Calculated properties

Interstitial K in K2TeO3 [P-3] was studied in r²SCAN with HSE06 band edges, where its number of unpaired electrons (q = +1) equals 0.00 and its number of unpaired electrons (q = 0) equals 1. S vacancy in Mg4Te3S [Pmn21] was studied in r²SCAN+rVV10 with HSE06 band edges (remark: further charges may be stable), where its number of unpaired electrons (q = +2) equals 0.00, its number of unpaired electrons (q = 0) equals 0.00 and its number of unpaired electrons (q = -1) equals 1.